Simulation summary

Formula & Space group & System & Theory & Remark & Surface energy per unit area [J m⁻²] \\
\hline
(111)-oriented Rb2S2Te surface & Cmc21 & - & r2SCAN+rVV10 & - & 0.32 \\
(131)-oriented Al2As10Au3GaLi10Zn4 surface & C222 & - & r²SCAN & - & 0.55 \\
Ni5PdS4 & C2 & (31-2) surface, no spin & r²SCAN & - & 0.82 \\
(11-20)-oriented Al18Fe8Si5 surface & R-3 & without spin polarization & r²SCAN & may be polar & 1.73 \\
(100)-oriented pyrite iridium oxide surface & - & - & r²SCAN & - & 2.14 \\
(110)-oriented zinc-blende magnesium selenide surface & F-43m & - & r2SCAN+rVV10 & - & 0.64 \\
sodium auride (NaAu) & Fm-3m & (210)-oriented surface & r²SCAN & perhaps lowered by a distortion & 0.21 \\
(01-12)-oriented Fe3ReV6 surface & R-3m & - & r²SCAN & - & 2.91 \\
CaNiCo2O6 & P-31m & (11-20) surface, no spin & r2SCAN+rVV10 & perhaps lowered by a distortion & 1.66 \\
(001)-oriented MoTi3 surface & Immm & - & r²SCAN & - & 2.25 \\
(011)-oriented CsTe3YZn surface & Cmcm & - & r²SCAN & - & 0.29 \\
(112)-oriented cristobalite-like boron phosphate surface & - & - & r2SCAN+rVV10 & - & 1.08 \\
dimolybdenum carbide (Mo2C) & Pn-3m & (221)-oriented surface & r²SCAN & perhaps lowered by a distortion & 0.01 \\
ZnRh2Se4 & Fd-3m & (100) surface, another cut & r2SCAN+rVV10 & may be polar & 1.04 \\
(111)-oriented BeLiSb surface & F-43m & - & r²SCAN & - & 0.70 \\
(001)-oriented C3Sc2Si3W4 surface & C2/m & - & r²SCAN & - & 2.22 \\
(021)-oriented As2HgSr2 surface & Cmc21 & - & r2SCAN+rVV10 & may be polar & 0.81 \\
BaCdS2 & R-3m & (11-23) surface & r2SCAN+rVV10 & - & 0.55 \\
(001)-oriented Hf3NdS6 surface & I41/amd & - & r2SCAN+rVV10 & - & 0.70 \\
(0001)-oriented IrO12Y6 surface & R-3 & - & r²SCAN & - & 0.91 \\
(111)-oriented CaInNaPbSe4 surface & C2/c & - & r²SCAN & - & 0.28 \\
copper aluminum disulfide (CuAlS2) & Pna21 & (110)-oriented surface & r²SCAN & - & 0.61 \\
(10-14)-oriented BNNb3 surface & R-3 & - & r²SCAN & - & 2.51 \\
(30-31)-oriented BaPtSe3 surface & P63/mmc & - & r2SCAN+rVV10 & - & 0.54 \\